Calculated properties

Formula	Space group	System	Method	Result
TiNbAl4	Amm2	-	DFT (LDA)	density of states within about 0.2 eV of the Fermi level 0.647 states/eV per atom
ordered In₀.₅Ga₀.₅Se	R3m	+1% biaxial strain in the (0001) plane	HSE06@PBE	computed smallest direct gap 0.690 eV
Co₇Ni	Pmm2	-0.75% biaxial strain in the (001) plane	DFT-r2SCAN	longest distance from Ni to its first shell of neighbours 2.482 Å; strain normal to the (001) plane 0.709 %
C₂SiTa	P6₃mc	-	SevenNet-0 (machine-learned potential)	volume 12.2 Å³ per atom
CuRu2P2I2	F-43m	-1% uniaxial strain along [111]	PET-MAD-S 1.6 (machine-learned potential)	energy relative to the unstrained cell 0.454 meV/atom; uniaxial stress, positive in tension -0.844 GPa
TaP	P-6m2	-	DFT-r2SCAN	volume 15.8 Å³ per atom
Y3Ge6N11	P4bm	+1% biaxial strain in the (001) plane	DFT-PBEsol	strain normal to the (001) plane -0.143 %
Au₆Cs₄S₅	P31m	at 2 GPa	DFT-PBE	computed smallest direct gap 2.280 eV
Hf₈O₁₃	R3̄	on the lattice of Ti8O13	HSEsol	computed smallest direct gap 0.724 eV
In₃NP₂	P3m1	-	DFT-r2SCAN	lowest optical phonon at the zone centre (negative if imaginary) 46.84 cm⁻¹
Au₂TlY	Fm3̄m	at 1 GPa	WC	density of states within about 0.2 eV of the Fermi level 0.444 states/eV per atom; mean Fermi velocity 8.534 10⁵ m/s
ordered InSe₀.₅S₀.₅	P3m1	-	GW (G0W0 from PBE)	computed band gap 1.16 eV